Nd2O2(O2) (space group C2/m), temperature: 300, carriers: electrons, doping: 19 by r2SCAN → ratio of the best axis's peak power factor with electrons at 300 K by AMSET to the worst axis's at that doping 3.0, peak figure of merit with electrons at 300 K for an assumed lattice 0.33, electrons' deformation potential 1.0 eV, electronic permittivity, as AMSET was given it 4.1, static permittivity, as AMSET was given it 13.0, polar phonon's effective energy 59 meV
KNaO (space group No. 129), temperature: 300, carriers: electrons, doping: 19 by r2SCAN → ratio of the best axis's peak power factor with electrons at 300 K by AMSET to the worst axis's at that doping 1.0, peak figure of merit with electrons at 300 K for an assumed lattice 0.07, electrons' deformation potential 4.2 eV, electronic permittivity, as AMSET was given it 2.9, static permittivity, as AMSET was given it 11.4
Na₃AlAs₂ (space group No. 72), temperature: 300, carriers: electrons, doping: 19 by r2SCAN → ratio of the best axis's peak power factor with electrons at 300 K by AMSET to the worst axis's at that doping 1.9, peak figure of merit with electrons at 300 K for an assumed lattice 0.23, electrons' deformation potential 2.9 eV, electronic permittivity, as AMSET was given it 6.4
ordered CdTe₀.₂₅Se₀.₇₅ (space group No. 215), temperature: 300, carriers: electrons, doping: 18 by r2SCAN → ratio of the best axis's peak power factor with electrons at 300 K by AMSET to the worst axis's at that doping 1.0, peak figure of merit with electrons at 300 K for an assumed lattice 0.14, electrons' deformation potential 3.9 eV, electronic permittivity, as AMSET was given it 6.9
BaCaGa4O8 (space group Imm2), temperature: 300, carriers: electrons, doping: 19 by r2SCAN → ratio of the best axis's peak power factor with electrons at 300 K by AMSET to the worst axis's at that doping 1.2, peak figure of merit with electrons at 300 K for an assumed lattice 0.08, electrons' deformation potential 2.4 eV, electronic permittivity, as AMSET was given it 3.3, static permittivity, as AMSET was given it 11.2, polar phonon's effective energy 42 meV
SrZnO₂ (strontium zinc oxide) (space group No. 62), temperature: 300, carriers: electrons, doping: 19 by r2SCAN → ratio of the best axis's peak power factor with electrons at 300 K by AMSET to the worst axis's at that doping 1.2, peak figure of merit with electrons at 300 K for an assumed lattice 0.09, electrons' deformation potential 2.9 eV, electronic permittivity, as AMSET was given it 3.9
SrCa4O5 (space group C2/m), temperature: 300, carriers: electrons, doping: 19 by r2SCAN → ratio of the best axis's peak power factor with electrons at 300 K by AMSET to the worst axis's at that doping 1.0, peak figure of merit with electrons at 300 K for an assumed lattice 0.40, electrons' deformation potential 3.2 eV, electronic permittivity, as AMSET was given it 3.5, static permittivity, as AMSET was given it 15.4, polar phonon's effective energy 66 meV
BaCdO₂ (space group No. 62), temperature: 300, carriers: electrons, doping: 19 by r2SCAN → ratio of the best axis's peak power factor with electrons at 300 K by AMSET to the worst axis's at that doping 1.1, peak figure of merit with electrons at 300 K for an assumed lattice 0.09, electrons' deformation potential 2.1 eV, electronic permittivity, as AMSET was given it 4.6